Simulation summary

| Formula | Space group | Method | Formation enthalpy [eV per atom] |
|---|---|---|---|
| Ni$_4$CoAsTe$_2$ | R-3m, rhombohedral | r²SCAN | -0.11 |
| CoRuSi2 | P21 | r²SCAN | -0.56 |